| Crystal | Space group | System | Method | Result |
|---|---|---|---|---|
| intermetallic AuAgIn | P3m1 | neutral Au-site vacancy (V(Au)) (site 4 of 4), 48-atom cell, from the pure elements | DFT-r2SCAN | E_f 0.37 eV |
| intermetallic Sc₅Co₂ | C2/c | - | DFT-r2SCAN | electronic DOS in a window of about ±0.4 eV centered on the Fermi energy 1.061 states/eV per atom |
| cobalt tin germanide Co₂SnGe | P2₁/c | (0 0 1) surface plane, 8.1 Å film | DFT-PBEsol | average nearest-neighbor distance ⟨d_NN⟩ 2.367 Å; height difference between the highest and lowest nuclei in the film 7.835 Å; closest atom–atom distance 2.290 Å |
| Cs₂NbSeCl₅ | I4mm | S substituting for Se (S(Se)), 1 in 4 | r2SCAN+D3(BJ)-ATM | substitution energy E_sub -0.47 eV |
| (1 0 0) intermetallic Pt₂Pd₂Sn surface | C2/m | 9.4 Å film | DFT-r2SCAN | γ_surf 1.46 J m⁻² |
| intermetallic Nb₆PtAl | Pm3̄ | Zn substituting for Al (Zn(Al)), 1 in 4 | PET-MAD-S 1.6 (machine-learned potential) | substitution energy E_sub 0.90 eV |
| ScSbS₃ | C2/m | - | rev-vdW-DF2 | mass per unit volume 4.053 g/cm³; average nearest-neighbor distance ⟨d_NN⟩ 2.562 Å; cell length a 13.32 Å; unit-cell edge length b 3.601 Å; length of lattice vector c 8.990 Å; cell angle beta (conventional cell) 91.90 ° |
| Ta2W3Mo4 | P-3m1 | Hf substituting for Mo (next to 1 Mo, 3 Ta and 4 W), 1 in 16 | DFT-r2SCAN | substitution energy E_sub 0.50 eV |
| Sn₃GeO₅ | P2₁ | neutral Sn-site vacancy (V(Sn)) (site 3 of 3), 36-atom cell, from the pure elements | DFT-HSE06 | E_f 1.64 eV |
| intermetallic Ti₂Sn | P6₃/mmc | Zr substituting for Ti (Zr(Ti)) (14-fold site), 1 in 24 | vdW-DF2 | electronic DOS in a window of about ±0.4 eV centered on the Fermi energy 0.951 states/eV per atom |
| AlB2-type scandium diboride | P6/mmm | Se substituting for B (Se(B)), 1 in 16 | DFT-HSE06 | electronic DOS in a window of about ±0.4 eV centered on the Fermi energy 0.206 states/eV per atom |
| La2WMoC3 | Cm | (010) surface, 3.4 Å film | DFT-r2SCAN | γ_surf 1.56 J m⁻² |